Mg-Sc-Zr compound MgScZr (space group P4/nmm), neutral Zr_Sc defect, 24-atom cell, from the pure elements by DFT-HSE06 (remark: doubtful: it includes the strain energy of another functional's geometry) => formation energy 0.09 eV
Zr-Co-In compound Zr3Co2In3 (space group P31m), neutral V_In defect, 24-atom cell, from the pure elements by DFT-r2SCAN => formation energy 2.43 eV
magnesium gold oxide MgAu2O4 (space group C2/c), neutral Au_Mg defect, 28-atom cell, from the pure elements by optB88-vdW (remark: doubtful: it includes the strain energy of another functional's geometry) => formation energy 6.71 eV
Fe-Co-Pt compound FeCo3Pt4 (space group I4/mmm), neutral Pt_Fe defect, 32-atom cell, from the pure elements by DFT-r2SCAN => formation energy 0.87 eV
Ti3Pt4Si4 (space group C2/m), neutral Pt-on-Ti antisite (13-fold site), 33-atom cell, from the pure elements by vdW-DF3-opt2 (remark: doubtful: it includes the strain energy of another functional's geometry) => formation energy 1.56 eV
Li-Tl compound Li3Tl (space group Fm-3m), neutral V_Li defect (next to 4 Li and 4 Tl), 32-atom cell, Li-rich by vdW-DF (remark: doubtful: it includes the strain energy of another functional's geometry) => formation energy 0.77 eV
yttrium scandium selenide YScSe2 (space group P-3m1), neutral Sc_Se defect, 36-atom cell, from the pure elements by DFT-r2SCAN => formation energy 7.43 eV
lanthanum copper aluminum silicide La3CuAl3Si2 (space group P31m), neutral Cu_i defect, 27-atom cell, from the pure elements by r2SCAN+D3(BJ)-ATM => formation energy 1.56 eV